Simulation summary

We ran transition-state theory with Eckart tunneling on r2SCAN-D4//ωB97X-D3(BJ) on the gas-phase ligand-exchange reaction MoO₂Br₂ + Al(CH₃)₃ → MoO₂(CH₃)Br + Al(CH₃)₂Br (remark: not checked against measurements; overstated, as the saddle lies below the reactants) and found that its base-10 logarithm of the limiting high-pressure rate constant k∞ in cm³ molecule⁻¹ s⁻¹ at 100 °C is -10.0, its base-10 logarithm of the limiting high-pressure rate constant k∞ in cm³ molecule⁻¹ s⁻¹ at 200 °C is -11.0, its base-10 logarithm of the limiting high-pressure rate constant k∞ in cm³ molecule⁻¹ s⁻¹ at 300 °C is -11.7 and its base-10 logarithm of the limiting high-pressure rate constant k∞ in cm³ molecule⁻¹ s⁻¹ at 400 °C is -12.2.